r2SCAN+rVV10 gives a parallel-plate capacitor of wurtzite-type ZnO(0001) with both Ag(111) plates grounded (8 cation planes thick, fcc Ag strained to fit the film, abrupt single-domain model, at the interface that the polarization points away from) (remark: not checked against measurements) a surface density of contacts between the film's O and the electrode's Ag of 11.1 per nm², a shortest distance from a film oxygen atom to an electrode silver atom of 2.33 angstrom, a mean contact distance between the film's oxygen and the electrode's silver atoms of 2.36 angstrom, a surface density of contacts between the film's Zn and the electrode's Ag of 11.1 per nm², a shortest distance from a film zinc atom to an electrode silver atom of 2.90 angstrom and a mean contact distance between the film's zinc and the electrode's silver atoms of 2.97 angstrom.